Relaxed structures from a DFT study of these cases:
- an O vacancy with added 2 H near the interface of amorphous ZrO2 on amorphous SiO2
- an O vacancy near the interface of amorphous ZrO2 on amorphous SiO2

They can include metastable forms and reference structures, such as a clean host or a free molecule. Learned potentials proposed many of the starting structures, and made any amorphous part.

A periodic cell (H2O149Si35Zr40, charge +3, net moment 1 μB), relaxed in HSE06:
226
Lattice="11 0 0 0 11 0 0 0 24.5741" pbc="T T T"
Si 7.907 2.321 0.253
O 6.995 3.71 0.284
Zr 3.238 10.731 0.279
O 0.605 8.669 0.44
O 1.139 3.257 0.553
Zr 4.269 7.558 0.926
O 6.971 1.213 1.026
O 9.233 2.762 1.101
Zr 10.624 4.663 1.1
O 8.77 5.766 1.154
O 6.171 8.052 1.244
O 1.534 0.207 1.333
Zr 10.731 10.281 1.311
O 8.916 8.636 1.448
Zr 7.181 10.021 1.557
O 3.947 0.814 1.916
O 3.368 9.217 1.991
O 8.992 0.063 2.09
Zr 2.2 2.088 2.056
O 0.522 5.928 2.373
O 4.091 3.273 2.531
O 3.337 6.634 2.514
Zr 7.74 4.879 2.635
Zr 5.583 1.889 2.788
O 0.132 1.595 2.987
O 0.14 9.012 2.998
Zr 9.189 1.855 3.126
O 7.316 2.934 3.062
O 5.795 10.754 3.063
O 9.669 4.171 3.153
Zr 1.628 7.61 3.345
O 1.598 3.574 3.417
O 5.836 5.364 3.391
O 7.492 9.097 3.409
Zr 9.289 8.206 3.496
Zr 3.69 10.416 3.595
Zr 3.805 4.968 3.663
O 2.473 0.979 3.886
O 8.156 6.449 3.902
Zr 0.211 4.994 4.351
O 8.159 0.544 4.528
O 10.84 7.093 4.617
O 2.746 8.704 4.611
O 2.09 5.938 4.684
O 5.231 1.64 4.751
Zr 1.045 2.015 4.924
Zr 6.69 10.051 4.981
O 9.826 2.386 5.226
Zr 6.545 6.2 5.266
O 3.716 3.805 5.41
O 4.667 10.101 5.359
O 0.158 0.189 5.546
O 4.472 6.242 5.512
O 9.096 8.885 5.465
O 7.089 4.307 5.642
O 6.148 8.156 5.624
O 1.088 3.841 5.882
O 9.897 5.22 5.965
Zr 9.206 0.431 6.216
Zr 4.175 8.233 6.231
Zr 4.28 2.12 6.427
Zr 8.695 3.686 6.424
O 2.332 1.338 6.469
Zr 9.906 7.31 6.477
Zr 2.628 5.04 6.648
O 7.388 10.596 6.914
O 7.94 6.611 6.978
Zr 1.231 10.671 7.149
O 0.28 8.627 7.219
O 8.319 1.891 7.321
O 2.701 9.34 7.444
O 0.814 6.026 7.568
O 5.827 2.772 7.734
O 3.221 6.776 7.718
O 4.746 0.539 7.785
O 10.423 0.067 8.027
O 3.334 3.632 8.074
O 4.987 8.668 8.139
Zr 6.726 0.933 8.333
O 5.628 5.666 8.448
O 0.664 3.272 8.537
O 8.897 4.251 8.477
Zr 1.558 7.745 8.54
Zr 7.628 6.09 8.905
O 2.113 0.37 8.973
Zr 10.825 4.927 9.028
O 9.638 6.812 9.11
Zr 3.901 10.17 9.063
Zr 5.128 3.791 9.357
Zr 4.682 7.158 9.532
Zr 2.026 2.318 9.569
O 8.592 1.044 9.735
O 6.856 7.671 9.826
O 3.027 8.352 9.853
O 0.377 9.083 9.909
O 5.971 10.581 9.864
Zr 10.28 10.909 9.978
O 6.395 2.188 10.166
O 7.012 4.544 10.214
O 0.95 6.33 10.197
O 3.928 2.367 10.301
Zr 8.351 3.037 10.267
O 3.773 5.529 10.56
O 0.322 1.471 10.737
O 10.008 4.108 10.813
Zr 10.334 7.65 10.882
O 9.056 9.398 10.896
Zr 7.014 9.296 11.063
O 1.707 3.682 11.251
O 3.743 10.536 11.281
O 5.062 8.28 11.378
Zr 5.243 1.044 11.518
O 8.772 6.666 11.785
Zr 2.194 5.586 11.851
O 7.173 0.227 12.19
H 3.165 2.6 12.213
Si 4.11 9.267 12.234
O 8.87 2.289 12.348
Zr 10.977 2.927 12.254
O 0.57 7.073 12.569
O 3.451 1.873 12.787
O 7.193 8.239 13.039
Si 7.717 1.428 13.124
O 6.327 2.361 13.055
O 2.911 8.606 13.072
Si 8.317 7.035 13.263
O 3.327 5.944 13.442
O 5.171 9.807 13.417
O 0.803 1.635 13.465
O 0.786 4.362 13.521
H 6.114 3.158 13.556
Si 2.305 1.425 13.927
O 9.527 7.798 14.016
Si 0.108 7.471 14.101
O 2.541 10.874 14.096
O 7.71 5.861 14.184
Si 6.143 8.759 14.226
Si 2.333 9.336 14.424
O 8.014 0.958 14.616
O 5.33 7.424 14.59
O 0.82 8.832 14.57
Si 4.301 6.132 14.709
O 9.584 4.226 14.839
O 5.063 4.691 14.878
Si 0.16 4.678 15.003
O 2.677 2.268 15.221
O 0.353 6.279 15.152
O 7.133 9.522 15.244
Si 8.259 4.956 15.437
O 3.14 9.089 15.777
Si 7.89 10.872 15.827
O 7.157 3.884 15.96
O 3.575 6.368 16.137
Si 5.551 3.935 16.255
O 0.667 3.955 16.332
O 4.934 2.449 16.434
O 9.374 10.795 16.46
Si 3.392 1.984 16.646
O 8.681 5.918 16.646
O 3.182 0.445 17.009
O 6.973 0.323 17.064
O 0.36 1.409 17.117
Si 3.44 9.875 17.163
Si 0.935 2.888 17.532
O 5.019 4.745 17.547
O 4.992 9.744 17.455
Si 4.312 6.215 17.582
Si 10.079 0.592 17.707
O 2.544 2.837 17.723
O 5.571 7.204 17.755
Si 8.903 5.792 18.249
Si 6.28 10.357 18.159
O 2.605 9.177 18.332
O 9.165 1.72 18.453
O 10.279 6.512 18.644
O 7.152 9.059 18.599
O 8.806 4.255 18.687
O 3.259 6.586 18.738
O 0.214 3.295 18.919
O 10.415 10.514 18.854
O 7.755 6.54 19.046
Si 6.572 7.586 18.963
Si 9.649 3.033 19.289
Si 2.656 7.959 19.396
O 5.964 0.212 19.476
O 1.185 7.692 19.882
Si 10.679 7.221 20.04
Si 9.829 10.148 20.326
O 5.882 7.455 20.407
O 9.808 8.538 20.422
O 8.344 10.728 20.585
O 3.53 8.417 20.686
Si 6.895 0.404 20.78
O 9.426 2.884 20.892
O 7.008 1.987 21.037
O 10.528 6.123 21.229
O 10.794 10.854 21.417
Si 4.672 7.569 21.458
Si 8.131 2.789 21.864
O 4.01 6.163 21.906
O 6.141 10.738 22.036
O 7.615 4.253 22.304
O 1.034 7.527 22.728
O 5.3 8.356 22.747
Si 0.351 0.325 22.842
O 0.933 1.85 22.789
Si 10.703 6.555 22.781
O 2.527 4.067 22.965
O 5.1 4.116 23.1
Si 3.801 5.087 23.116
O 9.407 7.389 23.234
Si 6.042 9.714 23.249
O 1.649 10.284 23.163
O 8.325 2.002 23.29
Si 6.58 4.585 23.507
Si 1.898 2.777 23.714
Si 1.512 8.684 23.709
O 10.882 5.36 23.858
O 6.658 6.121 23.903
O 7.455 9.406 23.992
O 10.365 0.071 24.071
O 3.073 8.636 24.154
O 2.994 1.779 24.391
O 3.766 5.922 24.493
O 5.205 10.329 24.503
Zr 8.023 7.419 24.566

A periodic cell (H2O149Si35Zr40, charge +2), relaxed in HSE06:
226
Lattice="11 0 0 0 11 0 0 0 24.5741" pbc="T T T"
Zr 8.033 7.371 0.039
O 7.003 3.646 0.149
Si 7.974 2.325 0.206
Zr 3.231 10.727 0.282
O 0.676 8.652 0.444
O 1.165 3.256 0.556
Zr 4.31 7.573 0.896
O 7.024 1.202 0.969
O 9.286 2.767 1.084
Zr 10.614 4.657 1.121
O 6.218 8.018 1.246
O 1.526 0.236 1.346
O 8.725 5.758 1.298
Zr 10.742 10.261 1.257
O 8.977 8.662 1.44
Zr 7.244 10.033 1.531
O 3.932 0.823 1.921
O 3.349 9.224 1.98
O 9.055 0.109 2.059
Zr 2.211 2.115 2.079
O 0.547 5.949 2.348
O 4.166 3.301 2.453
O 3.396 6.651 2.471
Zr 5.652 1.902 2.668
Zr 7.816 4.939 2.916
O 7.37 2.948 2.999
O 0.195 9.063 2.978
O 5.824 10.754 2.987
O 0.211 1.651 3.055
Zr 9.25 1.886 3.142
O 9.757 4.153 3.206
Zr 1.696 7.668 3.286
O 1.69 3.63 3.389
O 7.566 9.162 3.393
O 5.89 5.407 3.518
Zr 9.348 8.268 3.514
Zr 3.871 4.968 3.606
Zr 3.725 10.447 3.586
O 2.591 1.057 4.026
O 8.231 6.564 4.084
Zr 0.295 5.05 4.343
O 8.25 0.585 4.498
O 5.378 1.649 4.638
O 2.17 5.998 4.634
O 10.926 7.148 4.593
O 2.797 8.749 4.581
Zr 6.724 10.131 4.942
Zr 1.085 2.064 4.989
O 9.912 2.395 5.301
O 3.803 3.831 5.328
O 4.701 10.201 5.355
O 7.43 4.363 5.484
Zr 6.572 6.22 5.472
O 6.189 8.208 5.549
O 9.208 8.97 5.476
O 0.255 0.214 5.6
O 4.501 6.28 5.591
O 1.194 3.905 5.835
O 10.04 5.278 6.005
Zr 9.251 0.453 6.238
Zr 4.22 8.316 6.248
Zr 4.373 2.124 6.27
Zr 9.961 7.341 6.445
Zr 8.882 3.714 6.561
Zr 2.733 5.186 6.568
O 2.304 1.503 6.719
O 7.383 10.672 6.828
O 8.043 6.701 7.036
Zr 1.249 10.613 7.211
O 0.39 8.518 7.266
O 8.408 1.891 7.397
O 2.794 9.407 7.433
O 5.822 2.855 7.487
O 1.036 5.833 7.74
O 3.32 6.859 7.708
O 4.704 0.645 7.812
O 3.373 3.736 7.929
O 10.381 10.924 8.031
O 5.076 8.72 8.091
Zr 6.714 1.001 8.326
O 0.374 3.041 8.331
O 5.793 5.722 8.264
O 8.907 4.293 8.593
Zr 1.637 7.648 8.638
Zr 2.128 2.374 8.89
O 2.068 0.342 9.033
Zr 7.786 6.125 8.981
Zr 4.028 10.216 9.102
Zr 5.194 3.924 9.209
Zr 10.988 4.748 9.249
O 9.814 6.689 9.21
Zr 4.793 7.203 9.502
O 6.134 10.489 9.667
O 3.139 8.408 9.82
O 8.492 0.948 9.89
O 6.375 2.356 9.885
O 6.852 7.623 9.876
O 0.501 8.988 9.979
Zr 10.344 10.673 9.99
O 3.842 2.498 10.126
O 6.923 4.732 10.308
O 1.101 6.322 10.279
O 3.943 5.521 10.376
Zr 8.143 3.176 10.528
O 1.491 3.738 10.595
H 8.054 0.665 10.737
O 9.103 9.232 10.805
O 0.069 1.128 11.01
O 9.976 3.981 10.966
Zr 10.459 7.54 10.997
Zr 7.054 9.335 11.038
O 5.061 8.514 11.364
O 3.96 10.86 11.354
Zr 2.385 5.421 11.837
O 8.834 6.588 11.794
Zr 4.018 1.913 11.985
O 7.409 0.01 12.115
Zr 0.215 2.779 12.066
H 3.538 3.854 12.334
Si 4.211 9.546 12.299
O 8.172 2.451 12.37
O 0.702 6.994 12.597
O 2.171 1.715 12.692
O 5.682 1.845 12.978
O 7.269 8.243 13.022
O 2.869 9.096 13.05
Si 7.221 1.315 13.062
O 0.979 4.334 13.305
O 3.378 6.248 13.328
Si 8.393 7.048 13.26
O 5.293 9.878 13.492
O 9.671 7.796 13.932
O 0.071 2.054 13.973
Si 0.201 7.255 14.132
Si 1.493 1.337 14.155
O 7.748 5.94 14.217
Si 6.239 8.78 14.225
O 1.271 10.767 14.255
Si 2.146 9.446 14.468
O 7.633 0.967 14.584
O 9.519 4.118 14.601
Si 4.308 6.262 14.642
O 5.393 7.484 14.596
Si 0.128 4.397 14.756
O 4.978 4.79 14.767
O 1.097 8.332 14.875
O 0.247 5.978 15.069
O 2.597 1.842 15.194
Si 8.29 4.882 15.337
O 7.213 9.463 15.302
O 3.221 9.619 15.637
O 7.107 3.899 15.847
Si 7.797 10.923 15.799
O 0.594 3.73 16.135
Si 5.499 3.964 16.071
O 3.571 6.518 16.069
O 4.864 2.483 16.213
O 9.32 10.93 16.356
Si 3.389 1.959 16.607
O 8.812 5.728 16.604
O 6.924 0.29 17.102
O 0.423 1.307 17.156
Si 3.461 9.975 17.194
O 3.339 0.559 17.376
Si 0.929 2.845 17.437
O 4.955 4.731 17.397
Si 4.307 6.218 17.492
O 4.975 9.648 17.538
O 2.537 2.938 17.567
Si 10.06 0.57 17.658
O 5.598 7.149 17.729
Si 8.958 5.724 18.207
O 2.538 9.106 18.179
Si 6.269 10.306 18.194
O 9.195 1.709 18.437
O 10.33 6.446 18.641
O 7.16 9.022 18.628
O 3.256 6.551 18.666
O 0.231 3.313 18.817
O 8.798 4.229 18.764
O 10.331 10.439 18.777
O 7.816 6.532 18.948
Si 6.597 7.53 18.929
Si 9.695 3.012 19.268
Si 2.663 7.934 19.297
O 5.976 0.156 19.525
O 1.225 7.657 19.884
Si 10.715 7.178 20.026
Si 9.844 10.107 20.29
O 5.921 7.341 20.381
O 9.852 8.5 20.415
O 3.598 8.428 20.539
O 8.369 10.671 20.622
Si 6.934 0.382 20.798
O 9.54 2.826 20.877
O 7.097 1.966 21.006
O 10.539 6.106 21.242
O 10.852 10.842 21.34
Si 4.685 7.567 21.382
Si 8.229 2.761 21.829
O 3.952 6.21 21.879
O 6.185 10.792 22.097
O 7.691 4.229 22.227
O 1.047 7.499 22.733
O 5.309 8.378 22.663
Si 0.382 0.307 22.783
O 0.965 1.837 22.781
Si 10.696 6.55 22.79
O 2.556 4.071 22.979
O 5.139 4.157 22.966
Si 3.83 5.106 23.074
O 1.677 10.267 23.136
Si 6.053 9.701 23.245
O 8.442 1.987 23.259
O 9.424 7.4 23.27
Si 6.631 4.563 23.408
Si 1.922 2.772 23.714
Si 1.547 8.665 23.688
O 6.739 6.097 23.819
O 10.841 5.352 23.878
O 10.39 0.02 24.002
O 7.458 9.365 23.996
O 3.108 8.628 24.121
O 3.02 1.768 24.378
O 3.856 5.923 24.466
O 5.2 10.279 24.514

A periodic cell (H2O149Si35Zr40, charge +2), relaxed in HSE06:
226
Lattice="11 0 0 0 11 0 0 0 24.5741" pbc="T T T"
Si 7.943 2.325 0.234
O 7.032 3.718 0.248
Zr 3.267 10.727 0.29
O 0.652 8.661 0.427
O 1.174 3.26 0.54
Zr 4.303 7.555 0.921
O 7.001 1.217 0.996
O 9.262 2.77 1.089
Zr 10.652 4.668 1.074
O 8.798 5.775 1.128
O 6.204 8.057 1.219
O 1.546 0.216 1.339
Zr 10.753 10.268 1.289
O 8.955 8.653 1.417
Zr 7.222 10.036 1.537
O 3.966 0.814 1.926
O 3.409 9.229 1.978
O 9.031 0.085 2.063
Zr 2.226 2.097 2.067
O 0.541 5.938 2.336
O 4.121 3.269 2.511
O 3.367 6.639 2.496
Zr 7.77 4.879 2.611
Zr 5.611 1.894 2.8
O 0.165 1.636 3.015
O 7.347 2.933 3.046
O 0.162 9.017 2.982
O 5.837 10.762 3.044
Zr 9.216 1.865 3.132
O 9.7 4.171 3.129
Zr 1.657 7.619 3.332
O 1.657 3.605 3.39
O 5.868 5.332 3.383
O 7.537 9.104 3.376
Zr 9.319 8.194 3.488
Zr 3.72 10.427 3.597
Zr 3.813 4.96 3.654
O 2.504 0.993 3.921
O 8.176 6.438 3.877
Zr 0.235 5.005 4.32
O 8.202 0.545 4.506
O 2.107 5.96 4.649
O 10.874 7.097 4.594
O 2.76 8.73 4.593
O 5.239 1.652 4.748
Zr 1.06 2.024 4.947
Zr 6.735 10.04 4.968
O 9.821 2.401 5.261
Zr 6.567 6.172 5.257
O 4.716 10.095 5.33
O 3.72 3.81 5.389
O 0.15 0.208 5.541
O 4.499 6.242 5.47
O 9.112 8.837 5.451
O 6.191 8.14 5.594
O 7.155 4.299 5.686
O 1.099 3.857 5.835
O 9.932 5.237 5.936
Zr 9.193 0.493 6.242
Zr 4.217 8.239 6.222
Zr 4.285 2.157 6.435
O 2.31 1.358 6.548
Zr 8.762 3.712 6.506
Zr 9.932 7.282 6.475
Zr 2.63 5.076 6.64
O 7.389 10.645 6.863
O 7.977 6.611 6.954
Zr 1.237 10.615 7.109
O 0.345 8.57 7.21
O 8.33 1.914 7.42
O 2.764 9.371 7.419
O 0.88 5.931 7.645
O 4.729 0.506 7.74
O 5.738 2.786 7.744
O 3.26 6.816 7.654
O 3.211 3.71 8.049
O 10.378 10.972 7.998
O 5.03 8.666 8.109
Zr 6.662 0.951 8.346
O 0.405 3.132 8.38
O 5.644 5.682 8.414
O 8.885 4.267 8.546
Zr 1.629 7.709 8.542
Zr 7.656 6.062 8.869
O 1.895 0.262 9.013
O 9.708 6.741 9.101
Zr 3.98 10.184 9.072
Zr 10.922 4.831 9.189
Zr 1.878 2.293 9.393
Zr 5.018 3.868 9.451
Zr 4.757 7.188 9.534
O 6.14 10.438 9.69
O 8.594 0.949 9.838
O 6.893 7.607 9.819
O 3.107 8.406 9.825
O 0.521 9.031 9.923
Zr 10.522 10.785 9.92
O 3.8 2.187 9.961
O 6.337 2.174 10.159
O 1.023 6.398 10.2
Zr 8.199 3.142 10.342
O 6.942 4.627 10.26
O 3.749 5.575 10.449
H 8.172 0.625 10.677
O 9.173 9.334 10.7
O 0.318 1.458 10.771
O 1.397 3.862 10.799
O 9.849 4.19 10.908
Zr 10.369 7.604 10.852
Zr 7.12 9.286 10.992
O 5.136 8.405 11.345
O 4.009 10.741 11.299
H 4.88 3.678 11.436
Zr 4.697 1.767 11.771
Zr 2.18 5.57 11.822
O 8.818 6.684 11.776
O 7.555 10.983 12.06
Zr 10.904 2.904 12.179
Si 4.253 9.431 12.238
O 8.752 2.295 12.281
O 0.631 7.06 12.537
O 2.967 2.114 12.658
Si 7.646 1.28 13.031
O 6.201 1.986 13.038
O 7.252 8.24 13.019
O 2.98 8.791 12.977
Si 8.368 7.049 13.257
O 0.904 4.37 13.363
O 3.338 6.057 13.356
O 5.293 9.863 13.452
O 0.491 1.771 13.666
Si 2.07 1.56 13.892
O 9.6 7.791 13.998
O 2.288 10.985 13.993
Si 0.177 7.446 14.072
O 7.753 5.884 14.169
Si 6.22 8.763 14.22
Si 2.342 9.445 14.335
O 8.065 0.857 14.527
O 9.644 4.204 14.616
Si 4.314 6.182 14.633
O 5.367 7.448 14.554
O 0.903 8.782 14.557
O 5.055 4.746 14.792
Si 0.221 4.63 14.86
O 0.424 6.22 15.074
O 2.635 2.287 15.193
Si 8.33 4.887 15.325
O 7.218 9.451 15.282
O 3.229 9.25 15.648
Si 7.952 10.849 15.782
O 7.191 3.871 15.861
Si 5.578 3.953 16.115
O 3.566 6.421 16.057
O 0.649 3.911 16.22
O 4.934 2.483 16.346
O 9.43 10.79 16.445
Si 3.398 2.027 16.588
O 8.864 5.758 16.564
O 7.041 0.334 17.018
O 3.189 0.503 17.026
O 0.406 1.406 17.11
Si 3.476 9.931 17.094
O 5.077 4.787 17.422
O 5.02 9.818 17.42
Si 0.956 2.907 17.464
Si 4.311 6.222 17.49
Si 10.123 0.592 17.685
O 2.563 2.904 17.666
O 5.507 7.276 17.721
Si 6.322 10.397 18.116
Si 8.949 5.753 18.178
O 2.639 9.132 18.203
O 9.211 1.721 18.439
O 10.3 6.497 18.623
O 7.151 9.08 18.585
O 8.8 4.259 18.741
O 3.237 6.529 18.656
O 0.232 3.346 18.844
O 7.753 6.553 18.831
O 10.463 10.517 18.839
Si 6.571 7.595 18.888
Si 9.69 3.038 19.27
Si 2.687 7.933 19.292
O 6.03 0.261 19.437
O 1.218 7.714 19.826
Si 10.719 7.222 20.001
Si 9.877 10.146 20.305
O 5.952 7.385 20.363
O 9.844 8.535 20.394
O 3.601 8.391 20.558
O 8.396 10.733 20.572
Si 6.95 0.425 20.748
O 9.509 2.867 20.881
O 7.078 2.005 21.015
O 10.581 6.132 21.203
Si 4.719 7.559 21.383
O 10.85 10.84 21.4
Si 8.206 2.793 21.846
O 4.031 6.176 21.877
O 6.186 10.766 22.002
O 7.693 4.261 22.282
O 1.081 7.533 22.705
O 5.326 8.383 22.659
Si 0.399 0.32 22.825
O 0.983 1.846 22.779
Si 10.746 6.562 22.755
O 2.583 4.061 22.958
O 5.16 4.133 23.04
Si 3.853 5.093 23.085
O 9.454 7.4 23.211
Si 6.064 9.728 23.201
O 1.698 10.283 23.157
O 8.381 2.007 23.275
Si 6.637 4.595 23.467
Si 1.944 2.775 23.71
Si 1.559 8.68 23.696
O 10.919 5.364 23.829
O 6.71 6.133 23.854
O 10.404 0.06 24.045
O 7.47 9.408 23.958
O 3.116 8.626 24.144
O 3.032 1.776 24.394
O 3.833 5.919 24.469
Zr 8.061 7.434 24.538
O 5.219 10.34 24.451

A periodic cell (H2O149Si35Zr40, charge +1, net moment 1 μB), relaxed in HSE06:
226
Lattice="11 0 0 0 11 0 0 0 24.5741" pbc="T T T"
Si 7.936 2.328 0.232
O 7.024 3.718 0.227
Zr 3.298 10.747 0.269
O 0.653 8.704 0.446
O 1.19 3.257 0.525
Zr 4.31 7.569 0.922
O 6.998 1.222 0.995
O 9.263 2.774 1.073
Zr 10.658 4.654 1.08
O 8.805 5.761 1.121
O 6.215 8.055 1.224
O 1.593 0.223 1.313
Zr 10.779 10.326 1.34
O 8.948 8.647 1.447
Zr 7.223 10.038 1.559
O 3.982 0.842 1.908
O 3.445 9.248 1.952
O 9.013 0.082 2.054
Zr 2.229 2.098 2.061
O 0.554 5.925 2.328
O 4.111 3.295 2.546
O 3.375 6.654 2.489
Zr 7.789 4.894 2.626
Zr 5.605 1.912 2.82
O 0.149 1.528 2.95
O 7.345 2.951 3.028
O 0.174 9.037 2.994
O 5.822 10.777 3.045
Zr 9.218 1.865 3.127
O 9.705 4.168 3.116
Zr 1.647 7.606 3.334
O 1.556 3.543 3.382
O 5.9 5.373 3.371
O 7.54 9.142 3.413
Zr 9.325 8.237 3.527
Zr 3.717 10.428 3.583
Zr 3.878 5.01 3.684
O 2.507 0.993 3.894
O 8.205 6.47 3.876
Zr 0.24 4.989 4.321
O 8.202 0.566 4.488
O 2.122 5.946 4.635
O 10.892 7.098 4.593
O 2.771 8.72 4.564
O 5.27 1.665 4.766
Zr 1.059 2.007 4.936
Zr 6.696 10.103 4.993
O 9.87 2.397 5.195
Zr 6.612 6.216 5.269
O 4.677 10.123 5.339
O 3.727 3.825 5.383
O 4.541 6.263 5.438
O 0.184 0.185 5.53
O 9.178 8.874 5.485
O 6.192 8.183 5.584
O 7.186 4.324 5.656
O 1.105 3.849 5.834
O 9.935 5.234 5.917
Zr 9.214 0.422 6.216
Zr 4.22 8.244 6.217
O 2.324 1.367 6.527
Zr 4.31 2.179 6.471
Zr 8.782 3.682 6.478
Zr 9.974 7.267 6.499
Zr 2.61 5.059 6.645
O 7.383 10.666 6.846
O 7.992 6.657 6.929
Zr 1.271 10.626 7.115
O 0.377 8.578 7.215
O 8.435 1.88 7.349
O 2.796 9.385 7.409
O 0.855 5.951 7.622
O 3.249 6.819 7.617
O 4.743 0.573 7.784
O 5.761 2.84 7.762
O 3.22 3.703 8.028
O 10.401 10.958 7.996
O 5.052 8.659 8.094
Zr 6.763 1.058 8.422
O 0.415 3.135 8.367
O 5.627 5.711 8.371
O 8.876 4.291 8.486
Zr 1.644 7.712 8.547
Zr 7.631 6.041 8.83
O 1.911 0.263 9.014
O 9.692 6.746 9.087
Zr 4.047 10.205 9.053
Zr 10.884 4.812 9.184
Zr 1.862 2.284 9.413
Zr 4.999 3.88 9.473
Zr 4.768 7.193 9.531
O 6.177 10.418 9.669
O 6.898 7.576 9.831
O 3.126 8.41 9.81
O 8.597 0.883 9.872
O 0.53 9.015 9.934
Zr 10.527 10.768 9.917
O 3.756 2.249 10.003
O 6.881 4.632 10.218
O 1.014 6.383 10.185
O 6.225 2.126 10.274
Zr 8.114 3.103 10.316
O 3.736 5.583 10.43
H 8.195 0.574 10.727
O 9.184 9.313 10.71
O 0.32 1.44 10.772
O 1.385 3.86 10.803
Zr 10.358 7.586 10.838
O 9.839 4.15 10.862
Zr 7.126 9.281 10.969
O 5.143 8.41 11.347
O 4.037 10.757 11.296
H 4.846 3.713 11.489
Zr 4.7 1.789 11.802
Zr 2.162 5.549 11.799
O 8.832 6.657 11.797
O 7.54 10.952 12.088
Zr 10.854 2.886 12.163
Si 4.261 9.444 12.229
O 8.76 2.243 12.306
O 0.627 7.045 12.531
O 2.928 2.114 12.663
Si 7.646 1.254 13.049
O 7.252 8.228 13.023
O 2.976 8.81 12.959
O 6.2 1.961 13.092
Si 8.37 7.043 13.265
O 0.864 4.356 13.357
O 3.316 6.047 13.351
O 5.282 9.854 13.468
O 0.453 1.766 13.673
Si 2.031 1.56 13.887
O 9.601 7.783 14.011
O 2.253 10.985 14.014
Si 0.178 7.428 14.065
O 7.741 5.89 14.189
Si 6.212 8.745 14.212
Si 2.34 9.442 14.325
O 8.07 0.823 14.548
O 5.354 7.431 14.542
O 9.618 4.195 14.639
Si 4.296 6.172 14.62
O 0.914 8.755 14.56
O 5.036 4.735 14.79
Si 0.2 4.614 14.852
O 0.413 6.202 15.074
O 2.603 2.283 15.195
Si 8.312 4.888 15.34
O 7.199 9.419 15.299
O 3.237 9.245 15.637
Si 7.933 10.818 15.793
O 7.172 3.875 15.878
Si 5.557 3.944 16.111
O 3.558 6.419 16.052
O 0.632 3.901 16.219
O 4.915 2.474 16.339
O 9.402 10.751 16.482
Si 3.378 2.018 16.576
O 8.848 5.759 16.582
O 7.005 0.316 17.016
O 3.184 0.493 17.018
O 0.384 1.392 17.105
Si 3.457 9.921 17.086
O 5.049 4.771 17.422
Si 0.94 2.893 17.454
Si 4.309 6.218 17.479
O 4.988 9.79 17.469
Si 10.108 0.577 17.695
O 2.546 2.885 17.666
O 5.529 7.248 17.701
Si 6.302 10.383 18.126
Si 8.947 5.747 18.193
O 2.596 9.128 18.184
O 9.195 1.71 18.444
O 10.303 6.484 18.64
O 7.146 9.072 18.584
O 8.793 4.251 18.75
O 3.246 6.544 18.65
O 0.222 3.329 18.839
O 7.762 6.553 18.86
Si 6.571 7.585 18.883
O 10.475 10.524 18.861
Si 9.682 3.026 19.271
Si 2.679 7.942 19.284
O 6.024 0.253 19.446
O 1.222 7.702 19.837
Si 10.721 7.216 20.015
O 5.934 7.382 20.35
Si 9.878 10.145 20.321
O 9.848 8.533 20.4
O 3.6 8.416 20.539
O 8.392 10.726 20.569
Si 6.952 0.427 20.75
O 9.512 2.859 20.883
O 7.082 2.009 21.002
O 10.588 6.134 21.221
Si 4.708 7.577 21.374
O 10.834 10.84 21.427
Si 8.206 2.794 21.846
O 4.009 6.201 21.866
O 6.197 10.778 22.013
O 7.698 4.265 22.27
O 5.33 8.398 22.642
O 1.079 7.548 22.728
Si 0.402 0.333 22.843
O 0.989 1.857 22.765
Si 10.752 6.569 22.774
O 2.586 4.076 22.942
O 5.165 4.162 23.01
Si 3.852 5.113 23.075
O 9.459 7.406 23.222
Si 6.087 9.725 23.203
O 1.702 10.297 23.152
O 8.372 2.003 23.269
Si 6.643 4.609 23.456
Si 1.958 2.783 23.694
Si 1.556 8.702 23.715
O 10.928 5.364 23.836
O 6.724 6.146 23.845
O 7.49 9.4 23.954
O 10.423 0.093 24.076
O 3.121 8.639 24.137
O 3.059 1.786 24.351
O 3.838 5.932 24.459
O 5.247 10.333 24.456
Zr 8.076 7.438 24.564
